First-principles data

[r2SCAN+rVV10] C13H16O2 [P21]: number of 2p electrons per carbon atom in filled states = 2.8, band center ε_2p − E_VBM of occupied C states = -4.64 eV, number of 1s electrons per hydrogen atom in filled states = 0.7, band center ε_1s − E_VBM of occupied H states = -5.11 eV, number of 2p electrons per oxygen atom in filled states = 4.5, band center ε_2p − E_VBM of occupied O states = -3.21 eV
[r²SCAN] La7NiPt4 [Cm]: number of 5d electrons per platinum atom in filled states = 8.9, centroid of the occupied Pt 5d PDOS (EF = 0) = -3.70 eV
[r²SCAN] Zn6Ga [R-3]: number of 3d electrons per zinc atom in filled states = 10, centroid of the occupied Zn 3d PDOS (EF = 0) = -7.84 eV, number of 4s electrons per gallium atom in filled states = 1.7, centroid of the occupied Ga 4s PDOS (EF = 0) = -6.08 eV, number of 4p electrons per gallium atom in filled states = 3.0, centroid of the occupied Ga 4p PDOS (EF = 0) = -3.92 eV
[r2SCAN+rVV10] C6H4ClIO [P21/c]: number of 2p electrons per carbon atom in filled states = 2.7, band center ε_2p − E_VBM of occupied C states = -5.04 eV, number of 1s electrons per hydrogen atom in filled states = 0.6, band center ε_1s − E_VBM of occupied H states = -6.51 eV, number of 2p electrons per oxygen atom in filled states = 4.6, band center ε_2p − E_VBM of occupied O states = -5.66 eV
[r2SCAN+rVV10] Cs2NaCl3 [Cmcm]: number of 5p electrons per cesium atom in filled states = 6.0, band center ε_5p − E_VBM of occupied Cs states = -6.08 eV, number of 3p electrons per chlorine atom in filled states = 5.8, band center ε_3p − E_VBM of occupied Cl states = -0.58 eV
[r²SCAN] Pd3Sn2Sb [Cmcm]: number of 4d electrons per palladium atom in filled states = 9.3, centroid of the occupied Pd 4d PDOS (EF = 0) = -3.53 eV, number of 5s electrons per tin atom in filled states = 1.5, centroid of the occupied Sn 5s PDOS (EF = 0) = -7.44 eV, number of 5p electrons per tin atom in filled states = 2.5, centroid of the occupied Sn 5p PDOS (EF = 0) = -3.20 eV
[r²SCAN] Ag2Au5Ge2 [P-1]: number of 4d electrons per silver atom in filled states = 9.9, centroid of the occupied Ag 4d PDOS (EF = 0) = -4.71 eV, number of 5d electrons per gold atom in filled states = 9.7, centroid of the occupied Au 5d PDOS (EF = 0) = -4.76 eV, number of 4s electrons per germanium atom in filled states = 1.7, centroid of the occupied Ge 4s PDOS (EF = 0) = -8.44 eV
[r2SCAN+U] Cs3Np2OCl10 [C2/m]: number of 5p electrons per cesium atom in filled states = 6.0, band center ε_5p − E_VBM of occupied Cs states = -6.20 eV, number of 6d electrons per neptunium atom in filled states = 1.6, band center ε_6d − E_VBM of occupied Np states = -2.50 eV, number of 5f electrons per neptunium atom in filled states = 3.7, band center ε_5f − E_VBM of occupied Np states = -1.01 eV
[r2SCAN+rVV10] C24H34N4NiS4 [P-1]: number of 2p electrons per carbon atom in filled states = 2.8, band center ε_2p − E_VBM of occupied C states = -5.81 eV, number of 3p electrons per sulfur atom in filled states = 4.3, band center ε_3p − E_VBM of occupied S states = -3.29 eV
[r2SCAN+rVV10] K3Au3Cl8 [C2/c]: number of 3p electrons per potassium atom in filled states = 6.0, band center ε_3p − E_VBM of occupied K states = -13.16 eV, number of 5d electrons per gold atom in filled states = 9.4, band center ε_5d − E_VBM of occupied Au states = -3.39 eV, number of 3p electrons per chlorine atom in filled states = 5.5, band center ε_3p − E_VBM of occupied Cl states = -3.23 eV
[r²SCAN] MnRuPt6 [C2/m]: number of 3d electrons per manganese atom in filled states = 5.5, centroid of the occupied Mn 3d PDOS (EF = 0) = -2.94 eV, number of 4d electrons per ruthenium atom in filled states = 7.1, centroid of the occupied Ru 4d PDOS (EF = 0) = -3.02 eV, number of 5d electrons per platinum atom in filled states = 9.0, centroid of the occupied Pt 5d PDOS (EF = 0) = -3.54 eV
[r²SCAN] FeInZrS3 [Cmcm]: number of 3p electrons per sulfur atom in filled states = 4.7, centroid of the occupied S 3p PDOS (EF = 0) = -4.23 eV
[r²SCAN] Ta6Nb5W [Immm]: number of 5d electrons per tantalum atom in filled states = 4.0, centroid of the occupied Ta 5d PDOS (EF = 0) = -1.71 eV, number of 4d electrons per niobium atom in filled states = 4.3, centroid of the occupied Nb 4d PDOS (EF = 0) = -1.72 eV, number of 5d electrons per tungsten atom in filled states = 5.0, centroid of the occupied W 5d PDOS (EF = 0) = -1.95 eV
[r²SCAN] Sc4Fe3Ga16 [P4/mmm]: number of 3d electrons per scandium atom in filled states = 2.0, centroid of the occupied Sc 3d PDOS (EF = 0) = -2.26 eV, number of 3d electrons per iron atom in filled states = 6.9, centroid of the occupied Fe 3d PDOS (EF = 0) = -2.37 eV, number of 4s electrons per gallium atom in filled states = 1.1, centroid of the occupied Ga 4s PDOS (EF = 0) = -6.71 eV
[r²SCAN] BaB2TeO6 [R-3]: number of 5p electrons per barium atom in filled states = 5.9, band center ε_5p − E_VBM of occupied Ba states = -11.52 eV, number of 2p electrons per boron atom in filled states = 1.0, band center ε_2p − E_VBM of occupied B states = -5.39 eV, number of 5s electrons per tellurium atom in filled states = 1.8, band center ε_5s − E_VBM of occupied Te states = -8.81 eV
[r²SCAN] CaGe4O9 [C2]: number of 4s electrons per germanium atom in filled states = 0.6, band center ε_4s − E_VBM of occupied Ge states = -7.28 eV, number of 4p electrons per germanium atom in filled states = 1.0, band center ε_4p − E_VBM of occupied Ge states = -4.08 eV, number of 2p electrons per oxygen atom in filled states = 5.0, band center ε_2p − E_VBM of occupied O states = -2.25 eV
[r²SCAN] TiNb2V2B6 [Cmmm]: number of 2p electrons per boron atom in filled states = 2.6, centroid of the occupied B 2p PDOS (EF = 0) = -4.68 eV
[r²SCAN] RbYTe2O8 [C2/c]: number of 4p electrons per rubidium atom in filled states = 6.0, band center ε_4p − E_VBM of occupied Rb states = -7.78 eV, number of 4d electrons per yttrium atom in filled states = 1.1, band center ε_4d − E_VBM of occupied Y states = -2.69 eV, number of 5s electrons per tellurium atom in filled states = 0.7, band center ε_5s − E_VBM of occupied Te states = -9.40 eV
[r²SCAN] VCrFeAl [F-43m]: number of 3d electrons per vanadium atom in filled states = 3.9, centroid of the occupied V 3d PDOS (EF = 0) = -2.35 eV, number of 3d electrons per chromium atom in filled states = 5.2, centroid of the occupied Cr 3d PDOS (EF = 0) = -2.32 eV, number of 3d electrons per iron atom in filled states = 6.9, centroid of the occupied Fe 3d PDOS (EF = 0) = -2.38 eV
[r2SCAN+rVV10] Ba4AuGa [P4/mmm]: number of 5p electrons per barium atom in filled states = 6.0, centroid of the occupied Ba 5p PDOS (EF = 0) = -14.28 eV, number of 5d electrons per gold atom in filled states = 9.8, centroid of the occupied Au 5d PDOS (EF = 0) = -4.46 eV, number of 4s electrons per gallium atom in filled states = 1.7, centroid of the occupied Ga 4s PDOS (EF = 0) = -5.56 eV
[r²SCAN] Tm2RuB6 [Pbam]: number of 5d electrons per thulium atom in filled states = 2.0, centroid of the occupied Tm 5d PDOS (EF = 0) = -4.32 eV, number of 4d electrons per ruthenium atom in filled states = 7.0, centroid of the occupied Ru 4d PDOS (EF = 0) = -3.53 eV, number of 2p electrons per boron atom in filled states = 2.5, centroid of the occupied B 2p PDOS (EF = 0) = -4.58 eV
[r2SCAN+rVV10] KNF5 [C2/m]: number of 3p electrons per potassium atom in filled states = 6.0, band center ε_3p − E_VBM of occupied K states = -9.30 eV, number of 2p electrons per nitrogen atom in filled states = 2.2, band center ε_2p − E_VBM of occupied N states = -5.83 eV, number of 2p electrons per fluorine atom in filled states = 5.1, band center ε_2p − E_VBM of occupied F states = -2.51 eV
[r²SCAN] SrAg2SnGe [I4mm]: number of 4s electrons per germanium atom in filled states = 1.6, centroid of the occupied Ge 4s PDOS (EF = 0) = -8.52 eV, number of 4p electrons per germanium atom in filled states = 3.5, centroid of the occupied Ge 4p PDOS (EF = 0) = -2.54 eV
[r²SCAN] Ba2Rh2In [C2/c]: number of 5p electrons per barium atom in filled states = 5.9, centroid of the occupied Ba 5p PDOS (EF = 0) = -13.62 eV, number of 4d electrons per rhodium atom in filled states = 8.7, centroid of the occupied Rh 4d PDOS (EF = 0) = -1.77 eV, number of 5s electrons per indium atom in filled states = 1.5, centroid of the occupied In 5s PDOS (EF = 0) = -5.64 eV